Simulation summary

Pd12Zr3Mg (space group P4/mmm, tetragonal) | r2SCAN | cell parameter a 3.990 Å | unit cell dimension c 15.89 Å
AgSrBa2 (space group Pnma, orthorhombic) | HSEsol | average DOS within approximately ±0.4 eV of the Fermi level 1.012 states/eV per atom
NbBi3O7 (space group C222_1, orthorhombic), neutral vacancy on the oxygen sublattice (site 3 of 5), 44-atom supercell | HSE06 (remark: doubtful) | theoretical largest spacing between adjacent energy levels near the Fermi level 1.343 eV
GaZnSr (space group P6_3/mmc, hexagonal) | HSE06 | theoretical bandgap energy 0.0 eV
CoIrMnGe (space group F-43m, cubic), substitutional silver on the iridium site, 1/8 substitution | GAM (remark: doubtful: it includes the strain energy of another functional's geometry) | energy of substitution 2.3 eV
Ni2ScP2(100) slab (space group I4/mmm, tetragonal), slab thickness = 3.7 Å | r2SCAN+rVV10 | work function φ 4.3 eV
plattnerite (lead dioxide), substitutional rhodium on the lead site, 1/8 substitution | rSCAN (remark: doubtful: it includes the strain energy of another functional's geometry) | energy of substitution 1.0 eV
Fe3B7O13Cl (iron chlorine boracite) (space group R3c, rhombohedral), neutral vacancy on the boron sublattice (site 3 of 3), vs. pure elements, 48 atoms/cell | LDA (remark: doubtful: it includes the strain energy of another functional's geometry) | formation energy E_f 5.1 eV
NaFeF3 (space group Pnma), (100) surface, 5.7 Å film | HISS | theoretical bandgap energy 4.5 eV
SnNi2Sc5 (space group Fmmm, orthorhombic), substitutional palladium on the nickel site, 1/8 substitution | HISS (remark: doubtful: it relaxed to a cell whose proportions differ from the given one's by over 8%) | average DOS within approximately ±0.4 eV of the Fermi level 0.606 states/eV per atom
ZnGa4Al5 (space group P2/m), (110) surface, 6.1 Å film | LDA | work function φ 4.5 eV
WPd4 (space group I4/m) | PET-OMat-S (machine-learned potential) | volume 15 Å³/atom
Ge15C (space group P1), neutral Ge vacancy (site 11 of 15), 32-atom cell | GFN1-xTB (tight binding) | average DOS within approximately ±0.4 eV of the Fermi level 0.312 states/eV per atom
Mg4IrPdGe2 (space group P-6m2) | HSE06 | average DOS within approximately ±0.4 eV of the Fermi level 0.165 states/eV per atom
RuSrSi3(100) slab (space group I4mm, tetragonal), slab thickness = 6.3 Å | MGGAC | work function φ 3.6 eV
ZrTe5 (zirconium pentatelluride) (space group Cmcm, orthorhombic) | rev-vdW-DF2 | volume 34 Å³/atom
GaCu12Ge3 (space group Fmm2, orthorhombic) | r2SCAN | density 8.843 g/cm3 | average nearest-neighbor distance 2.565 Å | cell parameter a 8.359 Å | cell length b 10.45 Å | unit cell dimension c 9.027 Å | avg. distance from Ge to its 12 NNs 2.595 Å
Hg4SSe2Te (space group Pmm2, orthorhombic), substitutional arsenic on the selenium site, 1/8 substitution | PBEsol | energy of substitution 1.0 eV
4H-zinc sulfide (space group P6_3mc, hexagonal), substitutional niobium on the zinc site (site 2 of 2), 1/16 substitution | DSH | total spin magnetic moment of the cell 3 μB | maximum site-projected spin moment 1.906 μB
CaGeO3 (calcium metagermanate) (space group R-3, rhombohedral), (11-20) surface, slab thickness = 7.7 Å | HSE06 | theoretical minimum vertical band gap 4.375 eV
Bi3SbSi6S18 (space group P3, trigonal) | PET-MAD-S 1.6 (machine-learned potential) | highest Γ-point phonon frequency of the simulation cell 565.0 1/cm
L12 Co3Ta, substitutional rhenium on the tantalum site, 1/8 substitution | PBEsol | average DOS within approximately ±0.4 eV of the Fermi level 1.002 states/eV per atom
rock-salt tantalum carbide (space group Fm-3m, cubic) | r2SCAN | cell parameter a 4.468 Å | density 14.37 g/cm3 | average nearest-neighbor distance 2.234 Å | shortest interatomic distance 2.234 Å [measured: a = 4.46 Å (fcc), density 14.5 g/cm³ (cubic, 293 K)]
TlHF2 (space group I4/mcm, tetragonal) | r2SCAN | harmonic mean of the directional hole effective masses 1.080 m0
RaB2PbO6 (space group R-3, rhombohedral), neutral copper interstitial defect, 30-atom supercell | HSE06 | theoretical energy separation between the highest filled and lowest empty states 0.000 eV
B20 nickel monosilicide(001) slab, slab thickness = 8.9 Å | HSE06 | work function φ 4.8 eV [measured: NiSi (Pnma): work function 4.84 eV (approximate value)]
ordered SnSe1.5Te0.5 (space group Pmn2_1, orthorhombic), two-dimensional structure, 1-layer-thick film | HSE12s (remark: doubtful) | IP 5.8 eV
ScSiSe3, Tl substituting for Si in a sheet, 1 in 8 | r2SCAN+D3(BJ) | energy of substitution 2.1 eV
Hf2Ni3Cu4 (space group C2/m), (001) surface, 12.0 Å film | r2SCAN+rVV10 | surface formation energy 2.1 J m⁻²
MgZr2Mo (space group P4/mmm), (110) surface, 9.6 Å film | LDA | work function φ 4.5 eV
chalcopyrite silver gallium sulfide (space group I-42d, tetragonal), substitutional molybdenum on the gallium site, 1/10 substitution | PBEsol+DMFT | maximum dynamically screened moment of a d shell in the paramagnetic state 0.864 μB | highest instantaneous on-site magnetic moment of the d electrons 1.638 μB
L12 Ni3Fe (space group Pm-3m), (311) surface, 6.3 Å film | r2SCAN | average DOS within approximately ±0.2 eV of the Fermi level 0.710 states/eV per atom | spin polarization near the Fermi level -59.39 % | maximum site-projected spin moment 3.296 μB